Computed values

With r²SCAN+rVV10, we obtain for the (110) surface of rock-salt CaSe (space group Fm-3m) (ending in CaSe over CaSe) a height of occupied surface states above the valence-band maximum (VBM) of 0.43 eV and a direction-averaged surface stress (tensile positive) of 0.6 N/m.
With DFT (r2SCAN), we obtain for the GeHfV (1 0 1) surface (space group P4/nmm) (terminated by Hf over Hf) a work function of 3.8 eV.
With r²SCAN with HSE06 band edges, we obtain for a vacancy on the O sublattice in eulytine-type Bi4Ge3O12 (remark: further charges may be stable) a PL FWHM (300 K, electron capture, initial charge +2) of 0.73 eV.
Calculations on a Ge–vacancy defect pair (Ge_Al–V_N) in w-AlN with PBE0 (remark: Ge_Al–v_N(+4) may not be converged; at or just beyond a band edge in HSE06) yield a (+3/+4) transition level above the valence band of 0.30 eV and a (+3/+4) transition level below the conduction band of 6.02 eV.